At the r2SCAN+D4 level, PBr2Cl (Pnma) shows a volume of 31.6 Å³/atom. According to r²SCAN, SrAl2Si2 (I4/mmm) has a density of 3.08 g/cm³, an energy above competing phases of 63 meV/atom, a cohesive energy of 3.96 eV/atom and a states at Fermi level of 0.14 per eV per atom. According to r2SCAN+U, CaCr2O4 (P21/m) has a formation energy of -2.70 eV/atom. Experimentally, CaCr2O4 (phase not stated) has a formation enthalpy of -1830 kJ/mol (298 K). According to r2SCAN+U, PbFeF7 (P21) has a largest atomic moment of 4.06 μB, a magnetisation of 0.00 T and a lead of parallel spins over the best other order of -20 meV per magnetic atom. At the r²SCAN level, Na2CaCdSb2 (Pmc21) shows a net magnetic moment of 0.00 μB/atom. At the r²SCAN level, La2ScGaO6 (P21/c) shows a density of 6.46 g/cm³, an energy above competing phases of 9 meV/atom and a cohesive energy of 6.57 eV/atom. According to PBEsol, harmonic, MgNi(CO3)2 (R-3) has a lowest optical phonon at Γ (negative if imaginary) by PBEsol of 216 cm⁻¹, a highest phonon at Γ without the LO shift by PBEsol of 1432 cm⁻¹, a lowest phonon among the waves that double the cell (negative if imaginary) by PBEsol of 118 cm⁻¹, a most imaginary phonon (negative, or 0 if there is none) by PBEsol of 0 cm⁻¹, a top of the phonon spectrum by PBEsol of 1543 cm⁻¹ and a mean phonon frequency by PBEsol of 577 cm⁻¹. At the HSE06 level, BiSbCl6 (P21) shows a computed least direct gap of 4.29 eV.